First-principles data

## SiO2 (amorphous, 4.1 surface OH per nm²), C atom (in C4H12N, which has no bond to the surface; bonded to 3 H and C; 2.0 Å below the adsorbate-free surface's top heavy atom) of reacted HNEt2 (turned into C4H12N (with H from the slab, with no bond to the surface)), adsorbate coverage of 0.69 per nm²
r2SCAN ΔSCF on r2SCAN+rVV10 geometries results
remark: its lab check passed, but had no case like this; one small patch, and a learned potential made the glass; the surface is metastable, as it has a lower form; other products may be lower
C 1s core-level binding energy (CLBE, from the surface's pre-adsorption vacuum level, aligned to one measured peak): 290.39 eV

## β-Si3N4(0001) termination carrying 6.0 NH2 + 6.0 NH per nm², C atom (in C4H12HfN2; bonded to 3 H and N; one of 4 alike) of the adsorbed product of the step N-H* + N-Hf(NMe2)3* → (N)2Hf(NMe2)2* + HNMe2 (earlier: Hf(NMe2)4 binds at N-H and loses NMe2 as HNMe2), adsorbate coverage of 0.67 per nm²
PBEsol ΔSCF on r2SCAN+rVV10 geometries results
remark: its lab check passed, but had no case like this; the product may have lower forms
C 1s core-level binding energy (CLBE, from the surface's pre-adsorption vacuum level, aligned to one measured peak): 289.73 eV

## adsorbate-free Rh (111) facet, C atom (in C2H5; bonded to 3 H and C; one of 2 alike) of reacted GaEt3 (split into C2H5Ga (on Rh) and 2 × C2H5 (on Rh)), adsorbate coverage of 1.01 per nm²
PBEsol ΔSCF on r2SCAN+rVV10 geometries results
remark: its lab check passed, but had no case like this; other products may be lower
C 1s core-level binding energy (CLBE, Fermi-level reference, aligned to one measured peak): 284.19 eV

## gaseous trimethylphosphine (PMe3), C atom (bonded to 3 H and P; one of 3 alike), free molecule
PBEsol ΔSCF on r2SCAN+rVV10 geometries results
C 1s core-electron binding energy (CEBE) relative to vacuum after calibration to a single measured line: 290.33 eV
C 1s CLS relative to C coordinated to 4 H in an isolated CH4 molecule: -0.51 eV

## gaseous pivalic acid (tBuCOOH), C atom (bonded to 2 O and C), free molecule
r2SCAN ΔSCF on r2SCAN+rVV10 geometries results
C 1s core-electron binding energy (CEBE) relative to vacuum after calibration to a single measured line: 294.58 eV
C 1s CLS relative to C coordinated to 4 H in an isolated CH4 molecule: 3.74 eV
initial-state term of ΔEB(C 1s) relative to C attached to 4 H in CH4 gas: 4.13 eV
final-state contribution to the C 1s core-level shift relative to C bonded to 4 H in gas-phase CH4: -0.39 eV

## bare, unpassivated (001) surface of the C54 polymorph of TiSi2, C atom (bonded to 3 H and Si; one of 3 alike) of intact adsorbed SiMe3(NMe2), adsorbate coverage of 0.64 per nm²
r2SCAN ΔSCF on r2SCAN+rVV10 geometries results
remark: its lab check passed, but had no case like this; the thin slab distorts; the surface is metastable, as it has a lower form; a bond of the surface opens; the hole is probably overscreened in this small cell; a charge-transfer final state, so the main line may lie higher
C 1s core-level binding energy (CLBE, Fermi-level reference, aligned to one measured peak): 285.59 eV

## Al2O3 (amorphous, 7.2 surface OH per nm²), C atom (bonded to H and 2 C; C-C 1.41 Å; one of 3 alike) of intact adsorbed MgCp2, adsorbate coverage of 0.90 per nm²
r2SCAN ΔSCF on r2SCAN+rVV10 geometries results
remark: its lab check passed, but had no case like this; one small patch, and a learned potential made the glass; the surface is metastable, as it has a lower form; partly dissociated, with a bond stretched by over 18%; a bond of the surface opens
C 1s core-level binding energy (CLBE, from the surface's pre-adsorption vacuum level, aligned to one measured peak): 287.85 eV

## adsorbate-free Cu (111) facet, C atom (bonded to 2 C and S) of intact adsorbed PhSH, adsorbate coverage of 1.14 per nm²
r2SCAN ΔSCF on r2SCAN+rVV10 geometries results
remark: its lab check passed, but had no case like this
C 1s core-level binding energy (CLBE, Fermi-level reference, aligned to one measured peak): 285.26 eV

## Mo(110), with half a layer of O in threefold hollows (2×1), C atom (bonded to 3 H and C) of intact adsorbed MeCHO, coverage 0.89 per nm²
PBEsol ΔSCF on r2SCAN+rVV10 geometries results
C 1s core-level binding energy (CLBE, Fermi-level reference, aligned to one measured peak): 284.23 eV

## Ir(111) surface with a 1/4 ML (2×2) oxygen overlayer in fcc hollow sites, C atom (bonded to 3 H and Pt; 4.3 Å above the adsorbate-free surface's top heavy atom; one of 2 alike) of intact adsorbed Pt(MeCp)Me3, adsorbate coverage of 0.98 per nm²
PBEsol ΔSCF on r2SCAN+rVV10 geometries results
remark: its lab check passed, but had no case like this; a charge-transfer final state, so the main line may lie higher
C 1s core-level binding energy (CLBE, Fermi-level reference, aligned to one measured peak): 284.02 eV

## (-111)-oriented monoclinic HfO2 after surface hydroxylation (2.3 × 10¹⁴ terminal and 2.3 × 10¹⁴ bridging OH groups/cm²), C atom (in C2H7HfNO; bonded to 3 H and N; one of 2 alike) of the adsorbed product of the step (O)2Hf(NMe2)2* + H2O → (O)2Hf(NMe2)(OH)* + HNMe2 (earlier: Hf(NMe2)4 binds at O-H and loses NMe2 as HNMe2, then the grafted group loses NMe2 as HNMe2 to another O-H), adsorbate coverage of 0.76 per nm²
r2SCAN ΔSCF on r2SCAN+rVV10 geometries results
remark: its lab check passed, but had no case like this; the product may have lower forms
C 1s core-level binding energy (CLBE, from the surface's pre-adsorption vacuum level, aligned to one measured peak): 290.52 eV

## adsorbate-free W (110) facet, C atom (bonded to O and Mo; one of 3 alike) of intact adsorbed Mo(CO)6, adsorbate coverage of 0.88 per nm²
PBEsol ΔSCF on r2SCAN+rVV10 geometries results
remark: its lab check passed, but had no case like this; at best metastable, as a reacted form is lower
C 1s core-level binding energy (CLBE, Fermi-level reference, aligned to one measured peak): 286.08 eV

## hydrogen-passivated Si(100)-2×1 surface with a single H on every dimer atom, C atom (bonded to 2 H, and to 2 Si of the surface) of intact adsorbed CH2, adsorbate coverage of 0.85 per nm²
HSE06 ΔSCF on r2SCAN+rVV10 geometries results
remark: at best metastable, as a reacted form is lower; a bond of the surface opens
C 1s core-level binding energy (CLBE, from the surface's pre-adsorption vacuum level, aligned to one measured peak): 287.50 eV

## hydroxylated anatase TiO2(001) at a terminal OH coverage of 4.7 nm⁻², C atom (in C11H24HfN3; bonded to H, 2 C and Hf; one of 5 alike) of reacted HfCp(NMe2)3 (turned into C11H24HfN3 (with H from the slab, on O)), adsorbate coverage of 0.78 per nm²
HSE06 ΔSCF on r2SCAN+rVV10 geometries results
remark: its lab check passed, but had no case like this; the real surface's full reconstruction is left out; other products may be lower
C 1s core-level binding energy (CLBE, from the surface's pre-adsorption vacuum level, aligned to one measured peak): 289.88 eV

## NiSi(010) (clean surface, Pnma indexing, b = shortest axis), C atom (bonded to 2 H, C and Al; one of 2 alike) of intact adsorbed AlEt3, adsorbate coverage of 0.89 per nm²
RPBE ΔSCF on r2SCAN+rVV10 geometries results
remark: its lab check passed, but had no case like this; the thin slab distorts; the surface is metastable, as it has a lower form; at best metastable, as a reacted form is lower
C 1s core-level binding energy (CLBE, Fermi-level reference, aligned to one measured peak): 283.13 eV

## gaseous acetonitrile (MeCN), C atom (bonded to N and C), isolated molecule
r2SCAN ΔSCF on r2SCAN+rVV10 geometries results
C 1s core-electron binding energy (CEBE) relative to vacuum after calibration to a single measured line: 292.75 eV
C 1s CLS relative to C coordinated to 4 H in an isolated CH4 molecule: 1.91 eV
initial-state term of ΔEB(C 1s) relative to C attached to 4 H in CH4 gas: 1.73 eV
final-state contribution to the C 1s core-level shift relative to C bonded to 4 H in gas-phase CH4: 0.18 eV

## adsorbate-free cubic-phase TaN(100) with structural distortion, C atom (in C3H9Si; bonded to 3 H and Si; C-Si 1.92 Å) of reacted SiMe3Cl (split into C3H9Si (on Ta) and Cl (on Ta)), adsorbate coverage of 0.65 per nm²
RPBE ΔSCF on r2SCAN+rVV10 geometries results
remark: its lab check passed, but had no case like this; the thin slab distorts; the surface is metastable, as it has a lower form; the slab is probably too thin, so it may be 0.4 eV off; other products may be lower
C 1s core-level binding energy (CLBE, Fermi-level reference, aligned to one measured peak): 284.34 eV

## Ru(0001) surface with a monolayer of hydrogen adsorbed at fcc hollow sites, C atom (bonded to 2 H and 2 C; one of 2 alike) of intact adsorbed 3-hexyne, adsorbate coverage of 0.99 per nm²
RPBE ΔSCF on r2SCAN+rVV10 geometries results
remark: its lab check passed, but had no case like this; at best metastable, as a reacted form is lower; a bond of the surface opens
C 1s core-level binding energy (CLBE, Fermi-level reference, aligned to one measured peak): 284.51 eV

## pristine surface of amorphous InGaZnO4, C atom (bonded to 2 H and C, and to Ga of the surface) of intact adsorbed C2H4, adsorbate coverage of 0.86 per nm²
r2SCAN ΔSCF on r2SCAN+rVV10 geometries results
remark: its lab check passed, but had no case like this; one small patch, and a learned potential made the glass; a bond of the surface opens
C 1s core-level binding energy (CLBE, from the surface's pre-adsorption vacuum level, aligned to one measured peak): 289.50 eV

## Si0.5Ge0.5(100)-(2×1), with one H on each dimer atom, C atom (in C5H11O2; bonded to 4 C) of reacted tBuCOOH (turned into C5H11O2 (with H from the slab, on Si)), coverage 0.82 per nm²
r2SCAN ΔSCF on r2SCAN+rVV10 geometries results
remark: one random arrangement of the alloy; other products may be lower
C 1s core-level binding energy (CLBE, from the surface's pre-adsorption vacuum level, aligned to one measured peak): 289.92 eV

## bare InP(110) surface, C atom (bonded to 2 O and C) of intact adsorbed acetic acid, adsorbate coverage of 0.68 per nm²
r2SCAN ΔSCF on r2SCAN+rVV10 geometries results
remark: its lab check passed, but had no case like this; less sure, as electrons probably drifted into a level that the hole pulls down
C 1s core-level binding energy (CLBE, from the surface's pre-adsorption vacuum level, aligned to one measured peak): 293.67 eV

## bare RuAl(110) surface, C atom (in C5CrO5; bonded to O and Cr; one of 2 alike) of reacted Cr(CO)6 (split into C5CrO5 (on Al and Ru) and CO (on Al and Ru)), adsorbate coverage of 1.00 per nm²
RPBE ΔSCF on r2SCAN+rVV10 geometries results
remark: its lab check passed, but had no case like this; other products may be lower
C 1s core-level binding energy (CLBE, Fermi-level reference, aligned to one measured peak): 285.45 eV

## gaseous 2,2,2-trifluoroethanol (CF3CH2OH), C atom (bonded to 2 H, O and C), free molecule
r2SCAN ΔSCF on r2SCAN+rVV10 geometries results
C 1s core-electron binding energy (CEBE) relative to vacuum after calibration to a single measured line: 293.58 eV
C 1s CLS relative to C coordinated to 4 H in an isolated CH4 molecule: 2.74 eV
initial-state term of ΔEB(C 1s) relative to C attached to 4 H in CH4 gas: 2.97 eV
final-state contribution to the C 1s core-level shift relative to C bonded to 4 H in gas-phase CH4: -0.23 eV

## gaseous methyl isocyanide (CNMe), C atom (bonded to 3 H and N), free molecule
PBEsol ΔSCF on r2SCAN+rVV10 geometries results
C 1s core-electron binding energy (CEBE) relative to vacuum after calibration to a single measured line: 293.35 eV
C 1s CLS relative to C coordinated to 4 H in an isolated CH4 molecule: 2.51 eV